{"compound": "amorphous indium-gallium oxide (2:1 In:Ga)", "system": "In atom (bonded to 7 O at 2.13 to 2.43 Å), melt-quench model no. 3, without defects", "method": "HSE06 on r2SCAN geometries", "remark": "such values missed their lab check, which had only other elements; a learned potential made the glass", "¹¹⁵In quadrupolar coupling constant C_Q [MHz]": -159}
{"compound": "amorphous indium-gallium oxide (3:1 In:Ga)", "system": "In atom (bonded to 5 O; 2.56 Å from the defect) at interstitial H (charge +1; as a hydroxyl; nearest metals In at 2.6 Å, Ga at 2.6 Å, Ga at 2.7 Å, In at 2.9 Å and In at 2.9 Å)", "method": "HSE06 on r2SCAN geometries", "remark": "such values missed their lab check, which had only other elements; a learned potential made the glass", "¹¹⁵In quadrupolar coupling constant C_Q [MHz]": 187}